Calculated properties

- MgInAlF6 (0001) surface (P312, trigonal), terminated by half a layer of In, with 3 F beneath: DFT (r2SCAN) theoretical E_g(surface) 4.22 eV
- AgMgAsO4 (I-4, tetragonal), point defect Cr_Mg: r²SCAN with HSE06 band edges (remark: further charges may be stable) ZPL (h⁺ capture at q = 0) 2.35 eV, d_FC (hole capture, initial charge state 0) 1.01 eV, mean phonon energy of the q → q + 1 hole-capture transition with q = 0 61 meV, classical barrier for nonradiative hole capture in charge state 0 0.45 eV, photoluminescence peak energy for radiative recombination of a valence-band hole with the defect in charge state 0 1.34 eV, PL band width W(300 K) for hole capture by the 0 state 0.64 eV
- gadolinium ruthenate (100) surface (Fd-3m, cubic), terminated by half a layer of Gd2Ru2, with O beneath, from the bulk band edges: hybrid DFT (HSE06) CBM depth below vacuum 2.72 eV
- Bi2O3 (P-421c), Er on Bi's site, in the growth that favours it most: r²SCAN with HSE06 band edges (remark: further charges may be stable) defect formation energy of the 0 charge state for E_F at the valence band edge 0.84 eV